Simulation summary

formula, symmetry, case, theory, remark, result, measured
GaAl2In3N6, "Cm, No. 8", -, r²SCAN, -, calculated VBM–CBM gap 1.4 eV, -
Sc2PBr2Cl, "Pmmm, No. 47", -, DFT-LDA, -, ΔE_f -1.7 eV per atom, -
hcp ruthenium, -, -, GGA-PBE, -, unit-cell parameter a 2.721 angstrom; unit-cell parameter c 4.298 angstrom; theoretical density 12.18 g/cm³; mean NN distance 2.662 angstrom; shortest nearest-neighbor distance 2.662 angstrom, "a = 2.7, c = 4.27 Å, density = 12.45 g/cm³ (wrought metal)"
alpha-gallium telluride, -, "freestanding sheet, thickness 1 layer", PBE+D3, -, electron affinity 3.5 eV, -
ZnCdMg2S2O2, "Pm, No. 6", -, SevenNet-0 (machine-learned potential), -, V/N 18 Å³/atom, -
rock-salt CdS, Fm-3m, "(001) surface, 13.5 Å film", GGA-PBEsol, doubtful, work function φ 5.1 eV, CdS (P63mc): work function = 5.01 eV
(110) Co4Fe surface, "I4/mmm, No. 139", 5.3 Å thick film, GGA-PBE, -, spin polarisation near the Fermi level -73.69 %; highest spin magnetic moment among all atomic sites 2.864 Bohr magnetons, -
(001) silicon disulfide surface, "Pa-3, No. 205", 11.4 Å thick film, MS2, "doubtful: the cells may differ in a second way, such as a distortion that only some of them made, so their differences needn't come from the stated change", electron affinity 3.3 eV, -